Computed values

Formula, Case, Theory, Remark, Result
bare Rh(111), "F atom (bonded to C; one of 3 alike) of intact adsorbed CF3COOH, coverage 1.01 per nm²", r2SCAN on r2SCAN+rVV10 geometries, -, "Bader charge of F (ground state) -0.68 e; Bader charge of F (with the core hole, counting its charge) 0.04 e; adsorbate's gain of Bader electrons with the core hole (which overstates the charge transfer) 0.42; range of the initial-state F 1s shifts over the like atoms (highest less lowest) 0.12 eV"
interstitial H in a stack of orthorhombic Hf0.5Zr0.5O2 between TiN(111) electrodes with 5.6 more O per nm², "2.5 Å from the outermost atomic plane of the electrode at interface 1, 6.3×10¹³ cm⁻²", r²SCAN, one site in one model; not checked against measurements, formation energy at the electrode's Fermi level (against H2 molecules) 0.23 eV
"(Y_Zr, V_O) defect pair at the 180° domain wall parallel to (010) in the polar orthorhombic Pca2₁ phase of ZrO2", "wall without tetragonal-mode reversal or polar-layer shift, moving with O kept inside its metal tetrahedron, one q = +1 complex per 54 Å² of wall, located at (0, 0, 0) and (-0.25, -0.25, -0.25) in the non-polar parent cell, 3-fold O site", LDA on r2SCAN+rVV10 geometries, "not checked against measurements; the defect's form is only metastable; the wall slides freely from some places; only estimated from the clean wall's barrier; uncorrected for its images' field, which can attract the wall", highest overall climb for the wall to pass the defect (easier direction) 1.429 eV; highest overall climb for the wall to pass the defect (harder direction) 1.516 eV
bare Cu(111) slab, "reaction [C2H3O2]* + HfCp2Cl2 → Cl* + [C2H3O2]Hf(C5H5)2Cl* (HfCp2Cl2 = dichlorobis(cyclopentadienyl)hafnium) at a full inhibitor layer of acetic acid (bound by AcOH → C2H3O2* + ½ H2; 6.7 per nm²), less one molecule per cell,, supercell area 1.48 nm², p_gas = 10 Pa", transition-state theory on r2SCAN+rVV10, not checked against measurements; with estimated vibrations, "log10 of the net rate per site in s⁻¹, ignoring competing reactions (150 °C) -7.3; log10 of the net rate per site in s⁻¹, ignoring competing reactions (250 °C) -6.2; log10 of the net rate per site in s⁻¹, ignoring competing reactions (350 °C) -5.4"